Simulation summary

compound, symmetry, system, method, remark, result
In₅GaP₃Sb₃, "P3m1, No. 156", -1.2% uniaxial deformation along [0001], SG4, -, "elastic strain energy 1.112 meV/atom; σ (uniaxial, tension positive) -1.040 GPa"
A15 V₃Ir, -, +1.5% shear deformation between [110] and [001], r2SCAN meta-GGA, -, elastic strain energy 1.080 meV/atom; shear stress component 1.692 GPa
TaNbO₅, "Pm, No. 6", (001) in-plane biaxial strain of +0.8%, r2SCAN meta-GGA, -, elastic strain energy 2.331 meV/atom; average in-plane stress (σ_xx + σ_yy)/2 (tensile > 0) 3.775 GPa
Ag₂ZnSiSe₂Te₂, "C2, No. 5", -1% uniaxial deformation along [100], PET-MAD-S 1.6 (machine-learned potential), -, "elastic strain energy 0.360 meV/atom; σ (uniaxial, tension positive) -0.426 GPa"
TiAu₂, "I4/mmm, No. 139", (110) in-plane biaxial strain of +0.75%, MACE-MPA-0 (machine-learned potential), -, elastic strain energy 2.230 meV/atom; average in-plane stress (σ_xx + σ_yy)/2 (tensile > 0) 2.720 GPa
SrPbCu4O6, C2/m, -4.5% uniaxial strain along [100], SevenNet-0 (machine-learned potential), -, "elastic strain energy 15.59 meV/atom; σ (uniaxial, tension positive) -8.231 GPa"
Na₂FeC₅N₆H₄O₃, "Pnnm, No. 58", "-3% biaxial strain parallel to (001), zero out-of-plane strain", DFT (PBEsol), -, elastic strain energy 3.113 meV/atom; average in-plane stress (σ_xx + σ_yy)/2 (tensile > 0) -1.339 GPa
zinc-blende ZnO, -, +2.25% shear deformation between [110] and [001], rigid-ion Morse (force field), -, elastic strain energy 1.269 meV/atom; shear stress component 1.552 GPa
Ta₂Au₃, "I4/mmm, No. 139", -1% uniaxial deformation along [100], PET-OMAD-S (machine-learned potential), -, "elastic strain energy 0.645 meV/atom; σ (uniaxial, tension positive) -1.177 GPa"
K₂In₂S₃Te, "C2, No. 5", (010) in-plane biaxial strain of +1%, r2SCAN meta-GGA, -, elastic strain energy 0.733 meV/atom; average in-plane stress (σ_xx + σ_yy)/2 (tensile > 0) 0.401 GPa
L12 PtNi₃, -, (111) in-plane biaxial strain of -1%, MEAM (force field), -, elastic strain energy 3.085 meV/atom; average in-plane stress (σ_xx + σ_yy)/2 (tensile > 0) -4.248 GPa
VS₂H, "R3m, No. 160", +3% uniaxial deformation along [11̄00], CHGNet 0.3.0+D3(BJ) (machine-learned potential), doubtful: it relaxed to a cell whose proportions differ from the given one's by over 8%, "elastic strain energy 3.931 meV/atom; σ (uniaxial, tension positive) 3.604 GPa"
Cd₃SSe₂, "P3m1, No. 156", +1.2% uniaxial deformation along [0001], DFT (PBEsol), -, "elastic strain energy 0.684 meV/atom; σ (uniaxial, tension positive) 0.758 GPa"
SiO2, Cc, +0.75% biaxial strain in the (001) plane, MACE-MPA-0 (machine-learned potential), -, elastic strain energy 0.362 meV/atom; average in-plane stress (σ_xx + σ_yy)/2 (tensile > 0) 0.483 GPa
InGaAl3Sb5, R3m, -3% biaxial strain in the (0001) plane, r2SCAN meta-GGA, -, elastic strain energy 21.16 meV/atom; average in-plane stress (σ_xx + σ_yy)/2 (tensile > 0) -3.855 GPa
Co₂Pt₂Ni₃Al₇, "P4/mmm, No. 123", (001) in-plane biaxial strain of -2%, SevenNet-0 (machine-learned potential), -, elastic strain energy 2.870 meV/atom; average in-plane stress (σ_xx + σ_yy)/2 (tensile > 0) -1.883 GPa
MnAl₃, "P4₂/mnm, No. 136", (001) in-plane biaxial strain of +1.6%, PET-OMat-S (machine-learned potential), -, elastic strain energy 3.236 meV/atom; average in-plane stress (σ_xx + σ_yy)/2 (tensile > 0) 1.970 GPa
Cd₂Hg₂S₃Se, "Pm, No. 6", (010) in-plane biaxial strain of -1.5%, r2SCAN meta-GGA, -, elastic strain energy 3.194 meV/atom; average in-plane stress (σ_xx + σ_yy)/2 (tensile > 0) -1.193 GPa
Sr₂CaMgCu₄Sb₄, "C2/m, No. 12", (001) in-plane biaxial strain of +0.5%, PET-OMAD-S (machine-learned potential), -, elastic strain energy 0.411 meV/atom; average in-plane stress (σ_xx + σ_yy)/2 (tensile > 0) 0.550 GPa
MgHg₃S₂Se₂, "R3m, No. 160", (0001) in-plane biaxial strain of -1%, DFT (PBEsol), -, elastic strain energy 1.539 meV/atom; average in-plane stress (σ_xx + σ_yy)/2 (tensile > 0) -0.907 GPa
Co₂AgNi₅, "P2, No. 3", (001) in-plane biaxial strain of -0.75%, PET-OMat-S (machine-learned potential), -, elastic strain energy 1.512 meV/atom; average in-plane stress (σ_xx + σ_yy)/2 (tensile > 0) -2.824 GPa
La₂SiO₅, "C2/c, No. 15", (001) in-plane biaxial strain of -3%, r2SCAN meta-GGA, -, elastic strain energy 10.37 meV/atom; average in-plane stress (σ_xx + σ_yy)/2 (tensile > 0) -3.224 GPa
Sc3Cd2In, P4/mmm, "+2.4% biaxial strain in the (100) plane, other dimensions held", PET-OMat-S (machine-learned potential), -, elastic strain energy 10.57 meV/atom; average in-plane stress (σ_xx + σ_yy)/2 (tensile > 0) 2.987 GPa
B1 NbC, -, +2.25% shear deformation between [110] and [001], MS2, -, elastic strain energy 3.003 meV/atom; shear stress component 3.911 GPa
KAgHgS₂, "C2/m, No. 12", (010) in-plane biaxial strain of +3%, DFT (PBEsol), -, elastic strain energy 4.347 meV/atom; average in-plane stress (σ_xx + σ_yy)/2 (tensile > 0) 0.856 GPa
ε-Ti₂N, "P4₂/mnm, No. 136", (100) in-plane biaxial strain of +1.2%, HSE06 hybrid DFT, -, elastic strain energy 3.997 meV/atom; average in-plane stress (σ_xx + σ_yy)/2 (tensile > 0) 4.364 GPa
K₄Cd₄As₂BiSb, "I4mm, No. 107", (110) in-plane biaxial strain of -2.4%, r2SCAN meta-GGA, -, elastic strain energy 6.934 meV/atom; average in-plane stress (σ_xx + σ_yy)/2 (tensile > 0) -1.612 GPa
Ir₂InB, "Cmcm, No. 63", +1% uniaxial deformation along [010], r2SCAN meta-GGA, -, "elastic strain energy 1.112 meV/atom; σ (uniaxial, tension positive) 2.613 GPa"
LaIn₂BiSe₄, "P2/m, No. 10", (010) in-plane biaxial strain of +1.2%, MACE-MPA-0 (machine-learned potential), -, elastic strain energy 1.674 meV/atom; average in-plane stress (σ_xx + σ_yy)/2 (tensile > 0) 0.701 GPa
SiC, "P3m1, No. 156", +1% uniaxial deformation along [11̄00], Vashishta (force field), -, "elastic strain energy 1.032 meV/atom; σ (uniaxial, tension positive) 3.251 GPa"
NbSn2, Fddd, +0.8% biaxial strain in the (001) plane, PET-OMat-S (machine-learned potential), -, elastic strain energy 1.748 meV/atom; average in-plane stress (σ_xx + σ_yy)/2 (tensile > 0) 1.497 GPa
Pd₈Sn₃, "C2/m, No. 12", +1.5% uniaxial deformation along [100], PET-OMAD-S (machine-learned potential), -, "elastic strain energy 0.732 meV/atom; σ (uniaxial, tension positive) 0.979 GPa"